Simulation summary

[MEAM (force field)] B2 LiMg, pressurized to 3 GPa: volume per atom = 17.6 Å^3/atom
[GGA-PBEsol] orthorhombic Na₂OsCl₃Br₃ [Fmm2]: enthalpy of formation = -0.95 eV atom⁻¹
[rev-vdW-DF2] trigonal WMoSeTe₃ [P3m1], (0001) in-plane biaxial strain of -1.6%: volume per atom = 23.5 Å^3/atom
[BLYP] SnSiO4 [Cmmm], on the lattice of TiSiO4: computed bandgap = 2.21 eV